Computed values

Formula & Space group & Functional & Result \\
\hline
monoclinic SrFe$_{2}$O$_{4}$ & P2$_{1}$ & r2SCAN & E$_{form}$ -2.16 eV/atom \\
HfMnCo4Al2 & P4/mmm & r2SCAN & E$_{form}$ -0.44 eV/atom \\
Na2Ca(PO4)F & P21/c & r2SCAN & net spin moment 0.00 μB per atom \\
Fe5O6 & P-1 & r²SCAN+U & net spin moment 0.00 μB per atom \\